Q: What does HSE06 give for a boron-on-silicon substitution neighboring an aluminum-on-silicon substitution (BSi–AlSi) in zircon-type HfSiO4 (charge -1, spin 1/2, about Cs symmetry, nucleus: Si with 4 O at 1.63 to 1.64 Å, 4.15 Å from the atom with the most spin) (remark: the isotropic part lacks core polarization)?
A: The isotropic ²⁹Si hyperfine coupling a is 0.76 MHz and the axial ²⁹Si hyperfine coupling b (A∥ = a + 2b) is -0.18 MHz.

Q: What does HSE06 give for iridium in an interstitial position (Ir(i)) in beta-Si3N4 (P63/m, No. 176) (charge +2, spin 1/2, about Ci symmetry, nucleus: Si with 4 N at 1.71 to 1.78 Å, 2.8 Å from the atom with the most spin, mean of 2 alike) (remark: the isotropic part lacks core polarization)?
A: The isotropic ²⁹Si hyperfine coupling a is -0.52 MHz and the axial ²⁹Si hyperfine coupling b (A∥ = a + 2b) is -0.65 MHz.

Task: estimate the HSE06 result for manganese in an interstitial position neighboring a substitutional gold dopant (Mn(i)–Au(Si)) in Si (charge +1, spin 3/2, about C3v symmetry, nucleus: Si with 4 Si at 2.34 to 2.42 Å and 1 Mn at 2.51 Å, 2.51 Å from the atom with the most spin, mean of 3 alike) (remark: may be spin-contaminated; sensitive to the k-mesh; the isotropic part lacks core polarization).
Answer: isotropic ²⁹Si hyperfine coupling a 2.36 MHz and axial ²⁹Si hyperfine coupling b (A∥ = a + 2b) 1.79 MHz

Task: estimate the HSE06 result for an iron-on-silicon substitution (FeSi) in 3C-SiC (F-43m, No. 216) (3C polytype, charge +2, spin 1, about Td symmetry, nucleus: Si with 4 C at 1.88 to 1.89 Å, 5.34 Å from the atom with the most spin, mean of 12 alike) (remark: may be spin-contaminated; the isotropic part lacks core polarization).
Answer: isotropic ²⁹Si hyperfine coupling a -1.25 MHz and axial ²⁹Si hyperfine coupling b (A∥ = a + 2b) -0.13 MHz

Q: What does DD-PBE0 on HSE06 geometries give for a silicon-on-hafnium substitution neighboring an aluminum-on-hafnium substitution (SiHf–AlHf) in ordered Hf0.5Zr0.5O2 (Pc, No. 7) (polar orthorhombic phase, Hf and Zr in alternate (001) planes, charge 0, spin 1/2, about C1 symmetry, nucleus: Si with 4 O at 1.67 to 1.70 Å, part of the defect, 2.86 Å from the atom with the most spin) (remark: a lower, rearranged state exists; the isotropic part lacks core polarization)?
A: The isotropic ²⁹Si hyperfine coupling a is 1.37 MHz and the axial ²⁹Si hyperfine coupling b (A∥ = a + 2b) is -0.41 MHz.

Task: estimate the PBEsol on HSE06 geometries result for a sulfur-on-oxygen substitution neighboring a nitrogen-on-oxygen substitution (SO–NO) in low quartz (SiO2) (charge 0, spin 1/2, about C1 symmetry, nucleus: Si with 3 O at 1.60 to 1.61 Å and 1 S at 2.09 Å, 4.33 Å from the atom with the most spin) (remark: the isotropic part lacks core polarization).
Answer: isotropic ²⁹Si hyperfine coupling a -1.87 MHz and axial ²⁹Si hyperfine coupling b (A∥ = a + 2b) -1.31 MHz

Task: estimate the DD-PBE0 on HSE06 geometries result for a cobalt-on-silicon substitution (CoSi) in zinc-blende Si0.5Ge0.5 (an ordered alloy, charge 0, spin 1/2, about C3v symmetry, nucleus: Si with 4 Ge at 2.39 to 2.41 Å, 3.97 Å from the atom with the most spin, mean of 3 alike) (remark: may be spin-contaminated; the isotropic part lacks core polarization).
Answer: isotropic ²⁹Si hyperfine coupling a -19.8 MHz and axial ²⁹Si hyperfine coupling b (A∥ = a + 2b) -3.08 MHz

Q: What does r²SCAN on HSE06 geometries give for nitrogen on the oxygen site neighboring a carbon-on-nitrogen substitution (NO–CN) in sinoite (Si2N2O) (charge +1, spin 1/2, about C1 symmetry, nucleus: Si with 1 O at 1.61 Å, 2 N at 1.72 to 1.73 Å and 1 C at 1.89 Å, 2.93 Å from the atom with the most spin) (remark: the isotropic part lacks core polarization)?
A: The isotropic ²⁹Si hyperfine coupling a is -39.3 MHz and the axial ²⁹Si hyperfine coupling b (A∥ = a + 2b) is -5.87 MHz.

Q: What does PBEsol on HSE06 geometries give for F on O's site next to N on O's site in ZrSiO4 (I41/amd) (charge +1, spin 1/2, about Cs symmetry, nucleus: Si with 3 O at 1.62 to 1.63 Å and 1 N at 1.74 Å, 1.74 Å from the atom with the most spin) (remark: the isotropic part lacks core polarization)?
A: The isotropic ²⁹Si hyperfine coupling a is 30.5 MHz and the axial ²⁹Si hyperfine coupling b (A∥ = a + 2b) is 0.95 MHz.